Calculated properties

monoclinic Cu2GeO3 [Cc, monoclinic] by TASK → harmonic average of the effective mass of holes over crystal directions 3.732 m_0